Computed values

r²SCAN gives a (112̄0)-oriented surface of VNbC₂ in P6̄m2 (7.3-Å-thick slab) an electron work function of 3.58 eV.

PBE predicts that a (0001) film of Ni (about 8 Å thick, with Fe for the outermost Ni) has an electron work function of 5.26 eV.